First-principles data

RPBE//rev-vdW-DF2 predicts that on Ru(0001), the step BHOC(CH3)(CHC(CH3)(O))(a) → acac(a) + BH(a) (acac: acetylacetonate) has an activation barrier relative to the adsorbed reactant of 1.43 eV.
vdW-DF2 predicts that adsorbed N2O on bare Mo(110) (coverage 0.89 per nm², reacted: split into N2 (on Mo) and O (on Mo), 1 N-O bond opened) (remark: the same calculation in r2SCAN+rVV10 missed its lab check; other products may be lower) has a reactive adsorption energy from the gas (negative if exothermic) of -5.41 eV.
r2SCAN+rVV10 predicts that Hf(NMe2)4 adsorbed on GaN(0001), with OH on three in four of the top Ga atoms and H2O on the rest (non-dissociative adsorption, θ = 0.95 nm⁻²) (remark: the slab has an unscreened polarization field; the surface is metastable, as it has a lower form; at best metastable, as a reacted form is lower in r2SCAN+rVV10) has an O-H(surf)···N hydrogen bond length (shortest, H···N) of 2.11 Å and a largest change in Hf–N bond distance upon adsorption of 0.016 Å.
r2SCAN+rVV10 gives the band of the antisymmetric Si-O stretch of O bonded to two Si (the higher in wavenumber of 2 such; one mode per cell) at the reacting site after the step O-H* + O-SiCl3* → (O)2SiCl2* + HCl (earlier: SiCl4 binds at O-H and loses Cl as HCl) on amorphous SiO2 surface with 4.1 OH groups per nm² (slab model with a cell area of 1.5 nm²) (remark: one small patch, and a learned potential made the glass; the product may have lower forms) a mean bond distance of the stretching bonds of 1.626 Å, a Cartesian interatomic force constant along the bond of 25.7 eV/Å² and a weight of the assigned motion in the band of 77 %.
r2SCAN+rVV10 gives the band of the Al-O stretch of OH bonded to Al (mixed with the bend of OH bonded to Al; the 3rd highest in wavenumber of 3 such; one mode per cell) on amorphous Al2O3 with 7.2 OH per nm² (1.1 nm² cell) (remark: one small patch, and a learned potential made the glass) a mean bond distance of the stretching bonds of 1.789 Å and a Cartesian interatomic force constant along the bond of 13.5 eV/Å².
r²SCAN predicts that a suspended (001)-oriented film, 0.78 nm in thickness, of tetragonal tungsten disilicide in I4/mmm, no. 139 (6-atomic-layer slab, both surfaces Si-terminated, unrelaxed spacing of 1.29 Å to the subsurface W layer, T = 300 K, transport along [110]) (remark: not checked against measurements) has a G_ball/W (ΔE_F = -0.2 eV) of 7.34 G₀/nm, a G_ball/W (ΔE_F = -0.1 eV) of 5.29 G₀/nm, a G_ball/W (ΔE_F = +0.1 eV) of 5.15 G₀/nm and a G_ball/W (ΔE_F = +0.2 eV) of 6.40 G₀/nm.
r²SCAN gives interstitial C at the asymmetric 52.2° grain boundary (3 -4 0)/(2 -11 10) (Σ75) in bcc W (site ranked 43 of 135 from the most stable by a learned potential, 0.66 solute atoms per nm²) (remark: not checked against measurements) a segregation energy E_seg, referenced to the lowest-energy site in bulk W (negative means segregation is favorable) of -1.63 eV.
r2SCAN+rVV10//rev-vdW-DF2 gives OH adsorbed on Rh(111) precovered with 6.0 Cl per nm² (1.01 nm² cell) (remark: the same calculation in rev-vdW-DF2 missed its lab check on clean surfaces; the slab's lower magnetic state isn't used) a reaction energy of formation from gaseous H2O and gaseous H2 of 0.26 eV and a ΔΔE_ads vs. clean surface (positive = weaker binding) of 0.44 eV.